* self-trapped holes (a peroxide at charge +2) in amorphous InGaZnO4 (cooled at 3 K/ps), on atoms within a few Å of an O site at the top of the valence band, originally bonded to Ga at 1.80 Å, Zn at 1.91 Å, Zn at 1.98 Å: HSE06 (relaxed in HSE06) (remark: a learned potential made the glass; not checked against measurements, and a related check on crystals missed; one site in one model) (0/2+) CTL below the CBM 1.90 eV, (+/2+) CTL below the CBM 1.76 eV, (0/+) CTL below the CBM 2.04 eV, (0/2+) CTL above the VBM 0.79 eV, (+/2+) CTL above the VBM 0.93 eV, (0/+) CTL above the VBM 0.65 eV